Simulation summary

* HgCd2Cl6 (C2/m): r2SCAN+D4 m*_DOS,e 0.52 mₑ, minimum CB to CB+1 separation ΔE_min around the CBM 1.66 eV, effective electron mass mn* in the direction of lowest mass 0.51 mₑ, effective electron mass mn* in the direction of largest mass 0.59 mₑ, splitting between the lowest and next conduction bands at the conduction band minimum 1.78 eV, DOS effective mass md* for holes 4.12 mₑ